Computed values

Compound, Case, Theory, Remark, Result
amorphous In-Ga-Zn-O (In:Ga:Zn = 1:4:1), "O atom (bonded to 1 In and 2 Ga; 2.67 Å from the defect) at an O vacancy holding one H (charge -1; as H on metal; the missing O was bonded to 3 Ga; nearest metals Ga at 1.6 Å, Ga at 1.7 Å, Ga at 2.1 Å, Ga at 3.4 Å and Ga at 3.5 Å)", HSE06 on r2SCAN geometries, "such values missed their lab check; a learned potential made the glass; metals trap two of the electrons, and in HSE06 such forms are almost never as stable as charge +1", NQCC C_Q for ¹⁷O 4.92 MHz
amorphous In-Zn oxide (In:Zn = 2:1), "O atom (bonded to 1 In and 3 Zn; 2.92 Å from the defect) at an O vacancy holding two H (charge +2; as one H on metal and a hydroxyl; the missing O was bonded to 2 In and 2 Zn; nearest metals Zn at 2.2 Å, In at 2.2 Å, Zn at 2.3 Å, In at 2.6 Å and In at 2.9 Å)", LAK on r2SCAN geometries, such values missed their lab check; a learned potential made the glass; includes a lasting rearrangement of the glass, NQCC C_Q for ¹⁷O 3.69 MHz
"gallium zinc oxide (amorphous, 5 Ga per 1 Zn)", "O atom (bonded to 2 Ga and 2 Zn; 2.82 Å from the defect) at interstitial H (charge -1; as a hydroxyl; nearest metals Ga at 2.4 Å, Zn at 2.5 Å, Zn at 2.5 Å, Ga at 2.6 Å and Ga at 2.7 Å)", LAK on r2SCAN geometries, "such values missed their lab check; a learned potential made the glass; metals trap two of the electrons; includes a lasting rearrangement of the glass; the sign means little, as η is near 1", NQCC C_Q for ¹⁷O 2.86 MHz
"indium gallium oxide (amorphous, 1 In per 5 Ga)", "O atom (bonded to 3 Ga at 1.83 to 1.96 Å), quenched sample no. 6, free of defects", DFT-r2SCAN, such values missed their lab check; a learned potential made the glass, NQCC C_Q for ¹⁷O 6.15 MHz; EFG tensor asymmetry 0.10
"indium gallium oxide (amorphous, 1 In per 2 Ga)", "O atom (bonded to 1 In and 2 Ga at 1.84 to 2.12 Å) (the higher in coupling of 2 such), quenched sample no. 4, free of defects", DFT-r2SCAN, "such values missed their lab check; a learned potential made the glass; the sign means little, as η is near 1", NQCC C_Q for ¹⁷O 4.81 MHz; EFG tensor asymmetry 0.96
amorphous Ga2O3, "O atom (bonded to 3 Ga at 1.83 to 2.01 Å) (the 2nd highest in coupling of 5 such), defect-free, quenched sample 6", DFT-r2SCAN, such values missed their lab check; a learned potential made the glass, NQCC C_Q for ¹⁷O 6.28 MHz; EFG tensor asymmetry 0.33
InGaZnO4 in the amorphous phase, "O atom (of a hydroxyl; neighbours Ga at 1.88 Å (which has 4 O), In at 2.23 Å (6 O); H at 0.992 Å; 0.99 Å from the defect) at interstitial H (charge +1; as a hydroxyl; nearest metals Ga at 2.5 Å, Ga at 2.5 Å, In at 2.8 Å, In at 2.8 Å and Ga at 3.2 Å)", LAK on r2SCAN geometries, such values missed their lab check; a learned potential made the glass; includes a lasting rearrangement of the glass, NQCC C_Q for ¹⁷O 6.38 MHz; EFG tensor asymmetry 0.58
"indium gallium oxide (amorphous, 1 In per 1 Ga)", "O atom (bonded to 1 In and 1 Ga; to 1 In and 2 Ga without the defect; 2.92 Å from the defect) at an O vacancy holding two H (charge +2; as one H on metal and a hydroxyl; the missing O was bonded to 2 In and 1 Ga; nearest metals Ga at 1.8 Å, In at 2.3 Å, In at 2.9 Å, In at 3.7 Å and Ga at 3.7 Å)", HSE06 on r2SCAN geometries, such values missed their lab check; a learned potential made the glass, NQCC C_Q for ¹⁷O -5.66 MHz
"indium zinc oxide (amorphous, 5 In per 1 Zn)", "O atom (bonded to 4 In; 3.49 Å from the defect) at an O vacancy holding one H (charge +1; as H on metal; the missing O was bonded to 3 In; nearest metals In at 2.0 Å, In at 2.3 Å, In at 2.3 Å, Zn at 3.0 Å and In at 3.4 Å)", LAK on r2SCAN geometries, such values missed their lab check; a learned potential made the glass, NQCC C_Q for ¹⁷O 2.47 MHz
amorphous Ga-Zn oxide (Ga:Zn = 1:2), "O atom (bonded to 4 Zn; 3.67 Å from the defect) at an O vacancy (charge +2; the missing O was bonded to 1 Ga and 2 Zn; nearest metals Zn at 2.4 Å, Ga at 2.4 Å, Zn at 3.0 Å, Zn at 3.2 Å and Zn at 3.5 Å)", LAK on r2SCAN geometries, such values missed their lab check; a learned potential made the glass, NQCC C_Q for ¹⁷O -2.54 MHz
"gallium zinc oxide (amorphous, 1 Ga per 1 Zn)", "O atom (bonded to 3 Ga; 2.12 Å from the defect) at an O vacancy (charge +2; the missing O was bonded to 2 Ga and 1 Zn; nearest metals Ga at 2.0 Å, Ga at 2.1 Å, Zn at 2.5 Å, Ga at 3.3 Å and Ga at 3.4 Å)", DFT-r2SCAN, such values missed their lab check; a learned potential made the glass, NQCC C_Q for ¹⁷O 5.85 MHz; EFG tensor asymmetry 0.28
amorphous In-Ga-Zn-O (In:Ga:Zn = 2:3:1), "O atom (bonded to 2 In and 1 Ga; 1.80 Å from the defect) at interstitial H (charge +1; as a hydroxyl; nearest metals Ga at 2.5 Å, In at 2.7 Å, In at 2.9 Å, Zn at 3.1 Å and Ga at 3.1 Å)", DFT-r2SCAN, "such values missed their lab check; a learned potential made the glass; the sign means little, as η is near 1", NQCC C_Q for ¹⁷O 3.90 MHz; EFG tensor asymmetry 0.98
"gallium zinc oxide (amorphous, 2 Ga per 1 Zn)", "O atom (bonded to 2 Ga and 1 Zn; 3.96 Å from the defect) at an O vacancy with one H 2.0 Å away (charge -1; as H on metal; the missing O was bonded to 2 Ga and 2 Zn; the metals nearest to the vacant site are Ga at 1.5 Å, Zn at 1.6 Å, Ga at 2.0 Å, Zn at 2.7 Å and Zn at 2.8 Å)", HSE06 on r2SCAN geometries, such values missed their lab check; a learned potential made the glass; metals trap two of the electrons, NQCC C_Q for ¹⁷O 5.39 MHz
"indium gallium oxide (amorphous, 2 In per 1 Ga)", "O atom (bonded to 4 In; 3.16 Å from the defect) at an O vacancy holding two H (charge +2; as one H on metal and a hydroxyl; the missing O was bonded to 4 In; nearest metals In at 2.1 Å, In at 2.2 Å, In at 2.5 Å, In at 2.6 Å and Ga at 3.6 Å)", LAK on r2SCAN geometries, such values missed their lab check; a learned potential made the glass, NQCC C_Q for ¹⁷O 2.70 MHz
"indium zinc oxide (amorphous, 1 In per 3 Zn)", "O atom (bonded to 1 In and 3 Zn; 3.37 Å from the defect) at an O vacancy (charge +2; the missing O was bonded to 2 In and 1 Zn; nearest metals In at 2.4 Å, In at 2.4 Å, Zn at 2.7 Å, Zn at 3.0 Å and Zn at 3.4 Å)", HSE06 on r2SCAN geometries, such values missed their lab check; a learned potential made the glass, NQCC C_Q for ¹⁷O 3.44 MHz
amorphous In-Ga-Zn-O (In:Ga:Zn = 3:2:1), "O atom (bonded to 2 In and 1 Ga; 1.71 Å from the defect) at interstitial H (charge -1; as a hydroxyl; nearest metals In at 2.5 Å, In at 2.6 Å, Ga at 2.6 Å, In at 2.6 Å and In at 2.8 Å)", LAK on r2SCAN geometries, "such values missed their lab check; a learned potential made the glass; it may ionize in a larger cell; metals trap two of the electrons, and in HSE06 such forms are almost never as stable as charge +1", NQCC C_Q for ¹⁷O 4.40 MHz